Simulation summary

At the r²SCAN level, TiGaAl in P-6m2, #187 (on the lattice of ScGaAl) shows a resistivity times mean free path, ρλ (in the basal plane) of 23.19 10⁻¹⁶ Ω m² and a resistivity times mean free path, ρλ (along c) of 7.475 10⁻¹⁶ Ω m².